{"compound": "hydroxylated (001) face of monoclinic-phase HfO2 bearing 7.6 bridging OH groups per square nanometer", "system": "N atom (bonded to 2 C and Hf; one of 2 alike) of intact adsorbed Hf(NMe2)4, at a coverage of 0.95/nm²", "method": "r2SCAN+rVV10", "remark": "at best metastable, as a reacted form is lower", "nitrogen–carbon bond length [Å]": 1.45, "nitrogen–hafnium bond length [Å]": 2.06, "z − z(top heavy atom of the adsorbate-free surface) [Å]": 2.7}
{"compound": "AlN(10-10), with one NH2 on each top Al and one H on each top N", "system": "band of the scissor of NH2 bonded to Al (the lower in wavenumber of 2 such; 2 modes per cell) at the reacting site after the step N-H* + N-Hf(NH2)3* → (N)2Hf(NH2)2* + NH3 (earlier: HfCl4 binds at N-H and loses Cl as HCl, then NH3 replaces the grafted group's Cl with NH2, releasing HCl (three times)), 0.9 nm² cell", "method": "r2SCAN+rVV10", "remark": "not checked against measurements; the product may have lower forms", "IR band intensity per simulation cell (electric field along the surface normal) [km/mol]": 42}